Computed values

Compound & Space group & System & Method & Remark & Result & expt. \\
\hline
MoWSe$_3$Te & - & 2D slab, -0.75% uniaxial strain along the shortest lattice vector & HSE06@PBE & - & calculated band gap 1.88 eV & - \\
Sn$_3$HfSe$_6$S$_2$ & - & 2D slab, in-plane ε$_{xx}$ = ε$_{yy}$ = -0.75% & DFT (PBE) & doubtful: the gap is so narrow that the bands may be inverted & hole mass (harmonic mean over directions) 0.410 m_e & - \\
zinc blende gallium bismide & F$\bar{4}$3m & under uniaxial strain of +1.6% in the [001] direction & PBEsol+D3(BJ) & - & volume 30.6 Å³/atom & - \\
FeMoCa$_2$Si$_2$ & P$\bar{4}$m2 & 1.5 GPa & optB88-vdW & - & density of states within about 0.2 eV of the Fermi level 0.679 states/eV per atom; spin polarisation near the Fermi level 25.83 %; largest spin moment on one atom 2.039 μB & - \\
Cd2SeTe & R3m & on the lattice of Hg2SeTe & DFT-LDA & - & elastic constant C44 13.61 GPa; Poisson's ratio (Hill average) 0.346; longitudinal speed of sound in a polycrystal 3.397 km/s; transverse speed of sound in a polycrystal 1.647 km/s; elastic Debye temperature 175.4 K & - \\
RuPbO$_3$ & I4/mcm & - & revPBE & doubtful: it includes the strain energy of another functional's geometry & formation energy -0.79 eV/atom & - \\
rock salt copper monochloride & - & - & GFN1-xTB (tight binding) & - & shear modulus (Hill average) 25.37 GPa; Young's modulus (Hill average) 69.22 GPa; energy relative to the wurtzite structure 45.43 meV/atom; Poisson's ratio (Hill average) 0.364; longitudinal speed of sound in a polycrystal 4.920 km/s & CuCl (F-43m): shear modulus 8.9 GPa, Young's modulus 24.8 GPa; CuCl (zincblende, F-43m): Poisson's ratio 0.396 (Hill average from single-crystal stiffnesses, ultrasonic pulse), longitudinal speed of sound 3.512 km/s (Hill average from single-crystal stiffnesses, ultrasonic pulse) \\
MoSeTe & R3m & - & rev-vdW-DF2 & - & hole mass (harmonic mean over directions) 1.156 m_e & - \\
InNi$_4$Zr & F$\bar{4}$3m & - & DFT (PBEsol) & - & formation energy -0.43 eV/atom & - \\
Cd4SeSTe2 & Pm & - & r2SCAN meta-GGA & - & lattice constant a 7.271 Å; lattice constant b 4.441 Å; lattice constant c 7.696 Å; density 5.452 g/cm³; mean distance to the nearest neighbour 2.652 Å; β of the conventional cell 90.02 ° & - \\
Al$_3$Ag & P4/mmm & biaxial ε$_∥$ = -1%, (001) plane & EAM (force field) & without LO-TO splitting & highest zone-center phonon frequency 284 cm-1 & - \\
Ru7Rh & Amm2 & +1.2% shear strain between [001] and [100] & DFT (PBEsol) & - & density of states within about 0.2 eV of the Fermi level 0.829 states/eV per atom; energy relative to the unstrained cell 1.165 meV/atom; shear stress 2.359 GPa & - \\